First-principles data

compound & space group & system & theory & remark & maximum zone-center phonon frequency (no LO-TO splitting) [cm^-1] \\
\hline
LiYRhSb & F-43m & - & AM05 & without LO-TO splitting & 349 \\
HgZnS2 & P63mc, No. 186 & - & r2SCAN & without LO-TO splitting & 337 \\
Li2Cd2PSb & R3m, No. 160 & - & BEEF-vdW & without LO-TO splitting & 328 \\
BaCuGe2 & R-3m, No. 166 & - & MACE-MPA-0 (machine-learned potential) & without LO-TO splitting & 157 \\
CsMg4SbAs2 & P4/mmm, No. 123 & - & MACE-MPA-0+D3(BJ) (machine-learned potential) & without LO-TO splitting & 279 \\
CaLa2HfO6 & R-3, No. 148 & - & MACE-MPA-0 (machine-learned potential) & without LO-TO splitting & 647 \\
VPd5As & P4/mmm, No. 123 & - & PBEsol & without LO-TO splitting & 250 \\
WRu5Al4 & P4/mmm, No. 123 & - & PET-OMat-S (machine-learned potential) & without LO-TO splitting & 327 \\
ZnCl2 & - & nanosheet, both in-plane lattice constants changed by +0.75% & LDA & without LO-TO splitting & 286 \\
C6F8O4 & P-1, No. 2 & - & HSE06+D3(BJ) & without LO-TO splitting & 1863 \\
Ta5Mn4Co & P4/mmm & - & PET-OMat-S (machine-learned potential) & without LO-TO splitting & 284 \\
In3PAs2 & I-4m2, No. 119 & - & GFN1-xTB (tight binding) & without LO-TO splitting & 331 \\
GeBi2Sb2S7 & P-3m1 & - & rVV10 & without LO-TO splitting & 262 \\
FeAl2B2 & P4/mbm, No. 127 & - & SevenNet-0 (machine-learned potential) & without LO-TO splitting & 965 \\
GaAlP2 & P3m1, No. 156 & - & PBEsol & without LO-TO splitting & 444 \\
ZnZrO3 & I4/mcm & - & MACE-MPA-0 (machine-learned potential) & without LO-TO splitting & 887 \\